First-principles data

Q: What does r2SCAN give for Ag8Zn2Sn (C2/m)?
A: The E_f is 0.07 eV/atom.

Q: What does r2SCAN give for Sc5In3 (P63/mcm)?
A: The reflectivity for light of wavelength 450 nm is 40 %, the reflectivity for light of wavelength 550 nm is 46 %, the reflectivity for light of wavelength 633 nm is 54 % and the reflectivity for light of wavelength 650 nm is 57 %.